{"compound": "LiTlCl₄", "space_group": "C2/m", "method": "r2SCAN+rVV10", "net moment [μB per atom]": 0.00}
{"compound": "Ta₅Nb₇Re₄Os₄", "space_group": "Pmmm", "method": "r2SCAN meta-GGA", "net moment [μB per atom]": 0.00}
{"compound": "Ag₅SbTe₄", "space_group": "Cmc2₁", "method": "DFT (PBE)", "net moment [μB per atom]": 0.00}
{"compound": "TeI2Br2", "space_group": "P-1", "method": "r2SCAN+rVV10", "net moment [μB per atom]": 0.00}
{"compound": "Zr₅Al₃", "space_group": "I4/mmm", "method": "r2SCAN meta-GGA", "net moment [μB per atom]": 0.00}
{"compound": "RhIrBe₂", "space_group": "Fm3̄m", "method": "r2SCAN meta-GGA", "net moment [μB per atom]": 0.00}
{"compound": "Mg2Ni4PtO8", "space_group": "I4/mmm", "method": "r2SCAN+U", "net moment [μB per atom]": 0.00}
{"compound": "Sr₂PI", "space_group": "R3̄m", "method": "r2SCAN meta-GGA", "net moment [μB per atom]": 0.00}
{"compound": "KTcCuH₉", "space_group": "Amm2", "method": "r2SCAN meta-GGA", "net moment [μB per atom]": 0.00}
{"compound": "Pt₂ZrGa", "space_group": "P6₃/mmc", "method": "DFT (PBE)", "net moment [μB per atom]": 0.00}
{"compound": "VAsO₄", "space_group": "I4₁md", "method": "r2SCAN meta-GGA", "net moment [μB per atom]": 0.00}
{"compound": "NaYCl₄", "space_group": "P1̄", "method": "r2SCAN+rVV10", "net moment [μB per atom]": 0.00}